Formula	Space group	Functional	Remark	Alloy formation enthalpy from the R3 parent compounds LiIrBi2O6 and LiIrAs2O6 [meV per atom]
LiIrBiAsO6	R3, rhombohedral	r²SCAN+rVV10	doubtful: the cell and its end members may not have kept one structure	-64.94